Q: What does r²SCAN give for the (210) surface of perovskite lanthanum rhodate?
A: The surface formation energy is 1.67 J m⁻².

Task: estimate the r²SCAN+D4 result for the (0001) surface of Al$_2$Te$_3$ (aluminum telluride) in R$\bar{3}$m.
Answer: surface formation energy 0.12 J m⁻²

Q: What does r²SCAN give for the (100) surface of Al$_3$Cu$_4$GaO$_{32}$S$_8$ in C2/m?
A: The surface formation energy is 0.39 J m⁻².

Task: estimate the r²SCAN result for the (10$\bar{1}$) surface of AcCs$_3$F$_6$ in P2$_1$/c (remark: perhaps lowered by a distortion).
Answer: surface formation energy 0.23 J m⁻²

Task: estimate the r²SCAN result for the (11$\bar{2}$6) surface of LiO$_6$TaTe in R3.
Answer: surface formation energy 1.36 J m⁻²

Q: What does r²SCAN+rVV10 give for the (01$\bar{1}$2) surface of In$_2$SnTe in R3m (remark: perhaps lowered by a distortion)?
A: The surface formation energy is 0.47 J m⁻².

Task: estimate the r²SCAN result for the (102) surface of As$_3$Ba$_3$In in Pnma (remark: perhaps lowered by a distortion).
Answer: surface formation energy 0.48 J m⁻²

Task: estimate the r²SCAN+rVV10 result for the (010) surface of Cu$_2$HgSSe$_3$Sn in Cm.
Answer: surface formation energy 0.54 J m⁻²

Task: estimate the r²SCAN result for the (103) surface of AgLu$_2$Ni in P4/mmm (nonmagnetic calculation).
Answer: surface formation energy 1.22 J m⁻²

Q: What does r²SCAN give for the (001) surface of In$_2$La in Imma?
A: The surface formation energy is 0.83 J m⁻².

Q: What does r²SCAN give for the (10$\bar{1}$2) surface of GaHgLa in P$\bar{6}$m2 (remark: perhaps lowered by a distortion)?
A: The surface formation energy is 0.86 J m⁻².

Task: estimate the r²SCAN result for the (0001) surface of As$_2$Cd$_2$Sr in P$\bar{3}$m1.
Answer: surface formation energy 0.51 J m⁻²

Q: What does r²SCAN+rVV10 give for the (100) surface of Pt$_5$Sc$_6$ in Immm?
A: The surface formation energy is 1.52 J m⁻².

Task: estimate the r²SCAN+rVV10 result for the (310) surface of CdTe$_4$Zn$_3$ in P$\bar{4}$3m (remark: perhaps lowered by a distortion).
Answer: surface formation energy 0.51 J m⁻²

Q: What does r²SCAN give for the (001) surface of Ga$_4$NaPt$_2$ in Pnma?
A: The surface formation energy is 0.81 J m⁻².

Q: What does r²SCAN+rVV10 give for the (10-10) surface of NiAs-type ScTe in P63/mmc?
A: The surface formation energy is 0.81 J m⁻².

Q: What does r²SCAN give for the (10$\bar{1}$) surface of B$_4$C (boron carbide) in Cm (remark: may be polar)?
A: The surface formation energy is 3.49 J m⁻².

Task: estimate the r²SCAN+rVV10 result for the (100) surface of cubic N$_3$TaTh (remark: perhaps lowered by a distortion).
Answer: surface formation energy 1.18 J m⁻²

Task: estimate the r²SCAN result for the (112) surface of GeSi$_2$V$_5$ in I4/mcm.
Answer: surface formation energy 2.37 J m⁻²

Task: estimate the r²SCAN result for the (112) surface of Al$_2$Au$_2$Tb in P4/nmm.
Answer: surface formation energy 1.24 J m⁻²

Task: estimate the r²SCAN result for the (101) surface of CePtSi$_2$ in Cmcm.
Answer: surface formation energy 1.39 J m⁻²

Q: What does r²SCAN give for the (10-14) surface of PbNi(BO3)2 in R-3?
A: The surface formation energy is 0.84 J m⁻².

Task: estimate the RPBE result for the (110) surface of IrNi$_3$Si$_8$ in Pm$\bar{3}$m (nonmagnetic calculation).
Answer: surface formation energy 1.05 J m⁻²

Q: What does r²SCAN give for the (130) surface of Si$_4$V$_5$ in Pnma?
A: The surface formation energy is 2.27 J m⁻².